Computed values

r²SCAN gives the complex formed by B replacing Ga and interstitial H in wurtzite gallium nitride (charge +1, Cs symmetry, local vibrational mode: the 6th highest of 13, a bend or wag of H across its bond to N) (remark: may lie within the host's longitudinal optical band) an isotope shift of the harmonic wavenumber (¹⁰B in place of ¹¹B at the defect's B) of 1.8 cm-1 and an isotope shift of the harmonic wavenumber (¹⁵N in place of ¹⁴N at an N 1.01 Å from the defect's H) of -6.5 cm-1.

rev-vdW-DF2//r2SCAN+rVV10 predicts that an inhibitor layer of butylphosphonic acid (bound by BuPO3H2 + OH* → PC4H10O3* + H2O) on amorphous Al$_2$O$_3$ surface with an OH density of 7.2 nm⁻² (1.11 nm² supercell) (remark: r2SCAN+rVV10 missed its lab check on layers' densities and losses; one patch of a glass that a learned potential made; the slab has a lower form) has a reaction energy per added molecule (from 0 to 0.9 per nm²) of -1.55 eV, a reaction energy per added molecule (from 0.9 to 1.8 per nm²) of -1.32 eV, a reaction energy per added molecule (from 1.8 to 2.7 per nm²) of -1.09 eV, a reaction energy per added molecule (from 2.7 to 3.6 per nm²) of -0.59 eV, a reaction energy per added molecule (from 3.6 to 4.5 per nm²) of -0.81 eV and a reaction energy per added molecule (from 4.5 to 5.4 per nm²) of -0.94 eV.

transition-state theory on optB88-vdW//r2SCAN+rVV10 predicts that ZrCl4 adsorbed on a full inhibitor layer of butanethiol (bound by BuSH → C4H9* + S* + ½ H2; 2.7 per nm²) on clean W(110) surface (1.48 nm² supercell) (remark: not checked against measurements; with estimated vibrations) has a Arrhenius activation energy of molecular desorption (250 °C) of 1.11 eV, a log10 of the rate constant of molecular desorption in s⁻¹ (150 °C) of 4.4, a log10 of the rate constant of molecular desorption in s⁻¹ (250 °C) of 6.9 and a log10 of the rate constant of molecular desorption in s⁻¹ (350 °C) of 8.6.

LAK on r2SCAN geometries gives an O atom (bonded to 2 Ga and 1 Zn; to 3 Ga without the defect; 1.81 Å from the defect) at an O vacancy holding two H (charge +2; as one H on metal and a hydroxyl; the missing O was bonded to 2 Ga and 1 Zn; nearest metals Ga at 1.7 Å, Zn at 1.9 Å, Ga at 2.5 Å, Ga at 3.1 Å and In at 3.5 Å) in amorphous indium gallium zinc oxide with an atomic ratio of In:Ga:Zn = 1:3:2 (remark: such values missed their lab check; a learned potential made the glass) a quadrupole coupling C_Q of ¹⁷O of 4.79 MHz.

HSE06 + Boltzmann transport with a constant mean free path gives ScNiGe (Pnma) (structure optimized with r2SCAN, axes chosen so that c > a > b) (remark: not checked against measurements) a transverse orbital magnetoresistance Δρ/ρ (averaged over three axes, with field times mean free path at 100 T nm) of 1.5 %, a transverse orbital magnetoresistance Δρ/ρ (averaged over three axes, with field times mean free path at 1000 T nm) of 33 %, a longitudinal orbital magnetoresistance Δρ/ρ (averaged over three axes, with field times mean free path at 100 T nm) of 0.88 % and a longitudinal orbital magnetoresistance Δρ/ρ (averaged over three axes, with field times mean free path at 1000 T nm) of 17 %.

RPBE + transition-state theory with a kT/h prefactor gives an O vacancy near the interface of orthorhombic Hf0.5Zr0.5O2(100) on amorphous SiO2 (5.0 Å into the amorphous SiO2 from interface 1, total charge 0, reaction: Si-Si + H2O → Si-OH + H-Si) (remark: one path at one site in one model; may include a change elsewhere in the stack; the products have a lower arrangement; not checked against measurements) a log10 of the zero-point-corrected reverse rate per second (at 125 °C) of -16.2 and a log10 of the zero-point-corrected reverse rate per second (at 400 °C) of -4.1.

r2SCAN+rVV10 gives HNMe2 adsorbed on a free monolayer of WS2 (molecular adsorbate, areal density 0.72 nm⁻²) a shortest nonbonded distance from adsorbate N to surface S of 3.17 Å.

r2SCAN on HSE06 geometries gives a C interstitial in 4H-silicon carbide (4H polytype, charge +1, spin 1/2, about C1 symmetry, nucleus: C with 4 Si at 1.84 to 1.90 Å, 3.68 Å from the atom with the most spin, mean of 2 alike) a net spin on the atom (in its Voronoi cell) of 0.032 electrons.

r2SCAN+rVV10//rev-vdW-DF2 gives the decomposition of adsorbed PH$_2$ to adsorbed PH and adsorbed H on the silicon-terminated (10$\bar{1}$1) face of hexagonal MoSi$_2$ (remark: not checked against measurements; the surface itself rearranges) a reaction energy (each species adsorbed separately) of 0.04 eV.

RPBE//rev-vdW-DF2 gives I2* ⟶ 2 I* on NbSi$_2$(10$\bar{1}$2) with Si termination (remark: not checked against measurements) a reaction energy (each species adsorbed separately) of -2.22 eV.

PBEsol ΔSCF on r2SCAN+rVV10 geometries predicts that a Hf atom (in C9H17HfN2O3; bonded to 2 N and C, and to 2 O of the surface) of the adsorbed product of the step O-Hf(C5H5)(NMe2)2* + O3 → O-Hf(NMe2)2(C5H5O3)* (earlier: HfCp(NMe2)3 binds at O-H and loses NMe2 as HNMe2) on low-cristobalite SiO$_2$ (101) facet terminated by single silanols at 4.9/nm² (adsorbed at a surface density of 0.61 × 10¹⁴ per cm²) (remark: its lab check passed, but had no case like this; its calibration, in a metal, may not carry over; the product may have lower forms; less sure for a transition metal in a compound) has a core-level Hf 4f7/2 binding energy (from the vacuum level of the adsorbate-free surface, calibrated to one measured line) of 21.18 eV.

HSE06 on r2SCAN geometries gives a Ga atom (bonded to 4 O; 3.70 Å from the defect) at an O vacancy (charge +2; the missing O was bonded to 1 Ga and 2 Zn; nearest metals Ga at 1.9 Å, Zn at 2.9 Å, Ga at 2.9 Å, Zn at 3.0 Å and Zn at 3.1 Å) in a-Ga-Zn-O (cation ratio Ga:Zn = 2:1) (remark: such values missed their lab check; a learned potential made the glass) a quadrupole coupling C_Q of ⁷¹Ga of 20.4 MHz.

B2GP-PLYP-D3(BJ)//ωB97X-D3(BJ) predicts that gaseous hfac (name: the neutral radical of the hexafluoroacetylacetonato ligand) (remark: not checked against measurements; spin-contaminated) has an anion vertical detachment energy of 4.56 eV.

RPA@PBEsol//r2SCAN+rVV10 predicts that HNMe2 adsorbed on bare monoclinic ZrO2(-111) (molecular adsorbate, areal density 0.75 nm⁻²) (remark: not checked against measurements) has an adsorption energy (negative if bound) of -1.46 eV.

r2SCAN+rVV10//rev-vdW-DF2 gives the reaction Ti(CH3CH(CH2)CH3)Br3* + H* → TiBr3* + CH3CH(CH3)CH3* on Al-terminated γ-TiAl(110) (remark: this method puts whole depositions too far uphill; the energy of spin polarization is rev-vdW-DF2's; the slab's lower magnetic state isn't used) a reaction energy (each species adsorbed separately) of 0.08 eV.

HSE06 on r2SCAN+rVV10 geometries predicts that a free-standing (010) slab of polar orthorhombic (Pca21) HfO$_2$ with 6 cation layers (polar c axis, coverage of 2 NH$_3$ per 26 Å² on each face) (remark: this method missed its lab check; sensitive to the arrangement of H; the k-mesh can miss a band edge) has an ionisation energy (from the bulk band edge, mean of both faces) of 6.00 eV.

rev-vdW-DF2 gives the reaction Mo(Cp)* + O* → Mo(cyclo[CCHCHCHCH])* + OH* on Mo(321) (remark: this method puts whole depositions too far uphill) a reaction energy (each species adsorbed separately) of 0.26 eV.

LAK on r2SCAN geometries gives an O atom (bonded to 2 Ga and 1 Zn; 2.92 Å from the defect) at an O vacancy holding one H (charge -1; as H on metal; the missing O was bonded to 1 Ga and 2 Zn; nearest metals Ga at 1.8 Å, Zn at 2.0 Å, Zn at 2.7 Å, Ga at 3.0 Å and Ga at 3.3 Å) in a-InGaZnO$_4$ model prepared by cooling at 3 K/ps (remark: such values missed their lab check; a learned potential made the glass; metals trap two of the electrons, and in HSE06 such forms are almost never as stable as charge +1; includes a lasting rearrangement of the glass) a quadrupole coupling C_Q of ¹⁷O of 5.32 MHz.

r²SCAN gives an O atom (bonded to 3 In and 1 Ga; 3.51 Å from the defect) at interstitial H (charge -1; as a hydroxyl; nearest metals Ga at 2.5 Å, Ga at 2.6 Å, In at 2.8 Å, Ga at 3.1 Å and Ga at 3.1 Å) in amorphous indium gallium zinc oxide with an atomic ratio of In:Ga:Zn = 2:1:1 (remark: such values missed their lab check; a learned potential made the glass; it may ionize in a larger cell; metals trap two of the electrons, and in HSE06 such forms are almost never as stable as charge +1; includes a lasting rearrangement of the glass) a quadrupole coupling C_Q of ¹⁷O of 3.16 MHz and a field-gradient asymmetry η of 0.85.

r2SCAN+rVV10 predicts that a free-standing (100) film of 2 cation layers cut from body-centred tetragonal (P42/mnm) ZnO (bare slab, Miller indices for a 5.5 × 5.5 × 3.3 Å cell) (remark: not checked against measurements) has a spacing between cation layers 1 and 2 (counted from the surface, mean of both faces) of 2.447 Å.

transition-state theory on optB88-vdW//r2SCAN+rVV10 gives WF6 adsorbed on disordered RuO2 layer on Ru(0001), with 3.8 OH per nm² (a model of ruthenium's native oxide) (1.57 nm² cell, gas at 10 Pa) (remark: not checked against measurements; includes a rearrangement of the surface; its electronic state is in doubt; one patch of a glass that a learned potential made) a log10 of the equilibrium fractional coverage by the intact molecule, ignoring reactions (250 °C) of -4.7.

ωB97M-V//ωB97X-D3(BJ) gives the gas-phase dissociative ionization e⁻ + MoCp2F2 → MoCp2F + F⁺ + 2 e⁻ (remark: not checked against measurements) a thermochemical threshold energy at 0 K of 21.32 eV.

HISS predicts that a Si dangling bond (backed by two N and one O) with added OH near the interface of Si4O5N2 on Si(001) (4.1 Å from interface 1 on the amorphous Si$_4$O$_5$N$_2$ side) (remark: one site in one model; the site was built around H, so may be tight; a lower structure may be missing; not checked against measurements) has a passivation reaction energy (negative if exothermic) exchanging atoms with O2 molecules and H2 molecules (Fermi level at mid-gap of Si) of -4.01 eV and a passivation reaction energy (negative if exothermic) from H2O, releasing 1/2 H2 (Fermi level at mid-gap of Si) of -1.25 eV.

a collision-limit estimate on ωB97M(2)//PBE0-D3(BJ) predicts that the gas-phase reaction CH3Cl → CH2Cl + H (remark: not checked against measurements) has a log10 of an upper bound on the high-pressure rate constant in s⁻¹ (200 °C) of -28.6, a log10 of an upper bound on the high-pressure rate constant in s⁻¹ (300 °C) of -20.6 and a log10 of an upper bound on the high-pressure rate constant in s⁻¹ (400 °C) of -14.9.